Calculated properties

| Crystal | Method | Remark | Result |
|---|---|---|---|
| Fm-3m MgO(100) on P4/nmm LaCuOSe(100) | r2SCAN+rVV10 with HSE06 band edges | - | E<sub>v</sub>(film) - E<sub>v</sub>(substrate) -2.22 eV; E<sub>c</sub>(film) - E<sub>c</sub>(substrate) 1.85 eV |
| P-3m1 MgCl<sub>2</sub>(0001)/Fm-3m BaF<sub>2</sub>(111) | r2SCAN+rVV10 with HSE06 band edges | - | E<sub>v</sub>(film) - E<sub>v</sub>(substrate) -0.230 eV; E<sub>c</sub>(film) - E<sub>c</sub>(substrate) -2.06 eV |
| Pnma LaScO3(001) on Fm-3m PbS(110) | r2SCAN+rVV10 with HSE06 band edges | - | E<sub>v</sub>(film) - E<sub>v</sub>(substrate) -2.26 eV; E<sub>c</sub>(film) - E<sub>c</sub>(substrate) 3.14 eV |
| Fdd2 PtF<sub>4</sub>(100)/P-3m1 Ba<sub>3</sub>MgNb<sub>2</sub>O<sub>9</sub>(0001) | r2SCAN+rVV10 with HSE06 band edges | - | E<sub>v</sub>(film) - E<sub>v</sub>(substrate) -1.12 eV; E<sub>c</sub>(film) - E<sub>c</sub>(substrate) -2.07 eV |
| Fm-3m CaS(100)/I4mm Pb<sub>2</sub>ZrTiO<sub>6</sub>(110) [perovskite (100)] | r2SCAN+rVV10 with HSE06 band edges | - | E<sub>v</sub>(film) - E<sub>v</sub>(substrate) 0.843 eV |
| P-3m1 CaI<sub>2</sub>(0001)/Pnma GeSe(100) | r2SCAN+rVV10 with HSE06 band edges | - | E<sub>v</sub>(film) - E<sub>v</sub>(substrate) -1.96 eV; E<sub>c</sub>(film) - E<sub>c</sub>(substrate) 0.985 eV |
| Fm-3m LiF(100)/I23 Bi<sub>12</sub>SiO<sub>20</sub>(110) | r2SCAN+rVV10 with HSE06 band edges | - | E<sub>v</sub>(film) - E<sub>v</sub>(substrate) -3.10 eV; E<sub>c</sub>(film) - E<sub>c</sub>(substrate) 5.38 eV |
| Aea2 Si<sub>2</sub>CN<sub>4</sub>(100)/Ia-3 Lu<sub>2</sub>O<sub>3</sub>(100) | r2SCAN+rVV10 with HSE06 band edges | - | E<sub>v</sub>(film) - E<sub>v</sub>(substrate) 0.672 eV; E<sub>c</sub>(film) - E<sub>c</sub>(substrate) 0.725 eV |
| Fm-3m MgO(100) on I41/a HfGeO4(001) | r2SCAN+rVV10 with HSE06 band edges | - | E<sub>v</sub>(film) - E<sub>v</sub>(substrate) 1.01 eV; E<sub>c</sub>(film) - E<sub>c</sub>(substrate) 1.46 eV |
| I41/a SrWO4(101) on R-3c Al2O3(01-12) | r2SCAN+rVV10 with HSE06 band edges | - | E<sub>v</sub>(film) - E<sub>v</sub>(substrate) -0.588 eV; E<sub>c</sub>(film) - E<sub>c</sub>(substrate) -2.84 eV |
| Fm-3m NaCl(110) on R-3c NdAlO3(10-14), fit 2 | r2SCAN+rVV10 with HSE06 band edges | 4f levels left out | E<sub>v</sub>(film) - E<sub>v</sub>(substrate) -0.945 eV; E<sub>c</sub>(film) - E<sub>c</sub>(substrate) 0.0639 eV |
| I4<sub>1</sub>/amd BaCu<sub>2</sub>O<sub>2</sub>(101)/I4<sub>1</sub>/amd SrCu<sub>2</sub>O<sub>2</sub>(101), fit 2 | r2SCAN+rVV10 with HSE06 band edges | - | E<sub>v</sub>(film) - E<sub>v</sub>(substrate) 0.175 eV; E<sub>c</sub>(film) - E<sub>c</sub>(substrate) -0.334 eV |